Calculated properties

- tetragonal CSi₇ (P4̄m2, tetragonal): GFN1-xTB (tight binding) elastic constant C33 154.4 GPa, elastic constant C44 67.28 GPa, Poisson's ratio (Hill average) 0.283, Vickers hardness (empirical estimate) 8.181 GPa, longitudinal speed of sound in a polycrystal 8.827 km/s, transverse speed of sound in a polycrystal 4.852 km/s
- orthorhombic Cu₄Cd₂HfSnS₈ (Amm2, orthorhombic), -1.6% [100] uniaxial strain: DFT-HSE06 volume 21 Å³/atom
- rhombohedral Hf₃Ti₂C₂N₃ (R3m, rhombohedral): MACE-MPA-0 (machine-learned potential) shear modulus (Hill average) 170.2 GPa, Young's modulus (Hill average) 418.2 GPa, elastic constant C11 499.8 GPa, elastic constant C12 149.2 GPa, elastic constant C13 144.6 GPa, elastic constant C33 436.7 GPa
- tetragonal CSe₂ (P4₂/mnm, tetragonal): r2SCAN+rVV10 (remark: doubtful) hole mass (harmonic mean over directions) 1.032 m_e
- cubic Mn₂Co₂₁B₆ (Fm3̄m, cubic), ε_biax = +0.75% in the (001) plane: DFT-PBEsol volume 9 Å³/atom
- cubic Pb₂AlNbO₆ (Fm3̄m, cubic): optB88-vdW volume 12 Å³/atom
- VNb (Pmm2): BEEF-vdW density of states within about 0.2 eV of the Fermi level 1.726 states/eV per atom
- monoclinic In₂AsSb (Cm, monoclinic): DFT-HSE06 (remark: doubtful: it includes the strain energy of another functional's geometry) energy relative to the Pmc21 order 8.526 meV/atom